PBEsol gives BN: monolayer hexagonal BN with 2 N removed, structure debe3f an E_rel (start = 0) of -1.61 eV.

HSE06+D3 predicts that ordered Ga₀.₅Al₀.₅Se in P3̄m1, No. 164 has a computed bandgap of 1.60 eV.